Computed values

Sc at the Σ5 (210)[001] symmetric tilt grain boundary in bcc Mo, substituting on the most open Mo site, one solute atom per 0.89 nm² | r2SCAN (remark: this method missed its lab check) | segregation energy relative to a substitutional site in bulk Mo (negative = favorable segregation): -0.61 eV
Mn-segregated Mo(110)/TiN(001) coincidence interface, areal solute density 1/0.84 nm⁻², commensurate 12:10 surface cells, θ = 26.2°, ε(TiN) = -1.9%, -4.1% | RPBE (remark: not checked against measurements; an idealized interface, with no sites tried inside the TiN) | energy change on moving the solute from a substitutional site in bulk Mo to the most stable segregation site: -0.42 eV